At the r²SCAN+SOC level, a neutral Ga-on-Zr antisite (site 1 of 2) in Zr4GaSnN2 in P-6m2 (32-atom cell) shows a near-Fermi-level density of states (DOS, window half-width ≈ 0.4 eV) of 0.397 states/eV per atom.
According to DFT-LDA, Zr substituting for La in LaYSbBi in R3m (25% Zr) has a near-Fermi-level density of states (DOS, window half-width ≈ 0.4 eV) of 0.318 states/eV per atom.
At the MS1 level, Cd substituting for Al (9-fold site) in Ti6Rh7Al16 in Fm-3m (1 in 16) shows a near-Fermi-level density of states (DOS, window half-width ≈ 0.4 eV) of 0.583 states/eV per atom.
At the hybrid DFT (HSE06) level, Gd3Pd3CdSn2 in Amm2 shows a near-Fermi-level density of states (DOS, window half-width ≈ 0.4 eV) of 0.456 states/eV per atom, a spin polarization near the Fermi level of -4.25 % and a maximum spin magnetic moment on a single atom of 7.187 μ_B.
At the SOGGA level, PtAu4Ag in Cmmm shows a near-Fermi-level density of states (DOS, window half-width ≈ 0.4 eV) of 0.320 states/eV per atom.
According to DFT (PBEsol), Ni substituting for Co in CoPd5 in R32 (substitution level 1/4) has a near-Fermi-level density of states (DOS, window half-width ≈ 0.4 eV) of 1.488 states/eV per atom, a spin polarization near the Fermi level of -44.87 %, a total spin magnetic moment of the cell of 13.95 μ_B and a maximum spin magnetic moment on a single atom of 2.216 μ_B.
At the WC level, Ti substituting for vanadium in VWTaC3 in P3m1 (substitution level 1/4) shows a near-Fermi-level density of states (DOS, window half-width ≈ 0.4 eV) of 0.438 states/eV per atom.
According to DFT-LDA, NbMo3WAl in Cm has a near-Fermi-level density of states (DOS, window half-width ≈ 0.4 eV) of 0.728 states/eV per atom.
According to MS-PBEl, Hg substituting for In in In2AlN2As in Imm2 (substitution level 1/10) has a near-Fermi-level density of states (DOS, window half-width ≈ 0.4 eV) of 0.091 states/eV per atom.
At the DFT (r2SCAN) level, a neutral In-on-Sc antisite defect in Sc2Ru3In in Cmmm (24 atoms/cell) shows a near-Fermi-level density of states (DOS, window half-width ≈ 0.4 eV) of 0.919 states/eV per atom.
According to rMS-RPBEl, ScNb2Si2 in P4/mbm has a near-Fermi-level density of states (DOS, window half-width ≈ 0.4 eV) of 0.477 states/eV per atom.
At the r²SCAN+rVV10 level, Zr substituting for La in SrLaNiO4 in Cmcm (substitution level 1/4) shows a near-Fermi-level density of states (DOS, window half-width ≈ 0.4 eV) of 0.080 states/eV per atom, a spin polarization near the Fermi level of 86.18 %, a total spin magnetic moment of the cell of 5 μ_B and a maximum spin magnetic moment on a single atom of 1.395 μ_B.
At the hybrid DFT (HSE06) level, a neutral Ge-on-Si antisite defect (next to 6 Ni and 3 Pt) in Pt3Ni5GeSi3 in Pm (24 atoms/cell) shows a near-Fermi-level density of states (DOS, window half-width ≈ 0.4 eV) of 0.154 states/eV per atom.
According to DFT (PBEsol), Sr2AsPF2 in Pm (remark: doubtful: it relaxed to a cell whose proportions differ from the given one's by over 8%) has a near-Fermi-level density of states (DOS, window half-width ≈ 0.4 eV) of 0.156 states/eV per atom and an alloy formation enthalpy from the Cmcm parent compounds SrAsF and SrPF of 9.015 meV per atom.
According to mBEEF, Al substituting for Ge in Nb4GeC2Sb in P-6m2 (substitution level 1/4) has a near-Fermi-level density of states (DOS, window half-width ≈ 0.4 eV) of 0.459 states/eV per atom.
According to r²SCAN+SOC, Zn substituting for Mg in MgYIn in P-62m (16.7% Zn substitution) has a near-Fermi-level density of states (DOS, window half-width ≈ 0.4 eV) of 0.259 states/eV per atom.